## Ti2CuAl3 [P3m1], neutral Al on the Ti site (Al_Ti) (next to 3 Al, 3 Cu and 6 Ti), 24-atom supercell, elemental reference states
r²SCAN+rVV10 results
remark: doubtful: it includes the strain energy of another functional's geometry
defect formation energy: -0.42 eV

## Pb6SSe3Te2 [C2/m], neutral Se on the Pb site (Se_Pb) (site 2 of 2), 36-atom supercell, elemental reference states
optB86b-vdW results
remark: doubtful: it includes the strain energy of another functional's geometry
defect formation energy: 1.89 eV

## LaY4Se5 [R-3m], neutral missing Se atom (v_Se) (site 2 of 3), 30-atom supercell, elemental reference states
GGA-PBEsol results
defect formation energy: 3.93 eV

## HfSn2GeO8 [P-4m2], neutral missing O atom (v_O) (next to 1 Ge and 2 Sn), 24-atom supercell, elemental reference states
GGA-PBEsol results
defect formation energy: 3.99 eV